1. strontium iron copper oxide (Sr2FeCuO6) [Fm-3m, No. 225]: PBE magnetic moment 0.34 μB per atom
2. niobium vanadium nitride (Nb4VN5) [I4/mmm, No. 139]: optB86b-vdW magnetic moment 0.10 μB per atom
3. VMoSSeTe2 [P3m1], at 1 GPa: WC magnetic moment 0.12 μB per atom
4. CoPt2Ni [Pmmm], -4.5% biaxial strain in the (001) plane, other dimensions held: LDA magnetic moment 0.58 μB per atom
5. VAsCl, 2D slab, using the VAsBr cell parameters: PBEsol magnetic moment 0.33 μB per atom
6. intermetallic CoPd [P3m1, No. 156]: AM05 magnetic moment 1.07 μB per atom; vs measured: CoPd (Fm-3m): saturation moment per atom = 1.16 μB (extrapolated to 0 K and infinite field, magnetic induction)
7. RbCuAlN2 [P-4m2], -0.5% biaxial strain in the (001) plane: AM05 magnetic moment 0.11 μB per atom
8. calcium cobalt vanadium oxide (CaCo3VO8) [R-3m, No. 166]: r2SCAN magnetic moment 0.00 μB per atom
9. HfCu3O4 [P2/m], at 1.5 GPa: HSE06 magnetic moment 0.12 μB per atom
10. half-Heusler ErAuSn [F-43m, No. 216]: PBEsol magnetic moment 0.89 μB per atom
11. La2MnFeO6 [P4/mmm], at 5 GPa: PBEsol (remark: doubtful) magnetic moment 0.59 μB per atom
12. cesium manganese phosphide (CsMn2P2) [I4/mmm, No. 139], -2.25% (110) biaxial strain, out-of-plane dimension fixed: PBE magnetic moment 0.73 μB per atom
13. MnNiCl2Br2 [C2/m, No. 12]: LDA magnetic moment 1.15 μB per atom
14. intermetallic CoCu [R-3m, No. 166]: WC magnetic moment 0.80 μB per atom
15. intermetallic Fe13Mn3 [P4/mmm, No. 123], -1.5% biaxial strain parallel to (001): PBEsol magnetic moment 1.86 μB per atom
16. chromium aluminum tin carbide (Cr4AlSnC2) [P-6m2, No. 187]: PBE+D2 magnetic moment 0.13 μB per atom
17. cobalt ruthenium nickel silicide (CoRu2NiSi4) [Pm, No. 6]: PBEsol magnetic moment 0.02 μB per atom
18. Na2CoHfO4 [C2/m]: PBEsol magnetic moment 0.38 μB per atom
19. sodium nickel vanadium fluoride (Na2NiVF7) [Imma, No. 74]: r2SCAN magnetic moment 0.00 μB per atom
20. rubidium potassium manganese fluoride (RbK2MnF7) [P4/mbm, No. 127]: r2SCAN magnetic moment 0.27 μB per atom
21. La2CoFeO6 [P4/mmm]: optB88-vdW magnetic moment 0.45 μB per atom
22. FeMnB8 [P2/m]: PBEsol magnetic moment 0.04 μB per atom
23. FeSnF4 [Cmmm]: HSEsol magnetic moment 0.67 μB per atom
24. FeAlBO4 [Pnma, No. 62]: r2SCAN magnetic moment 0.00 μB per atom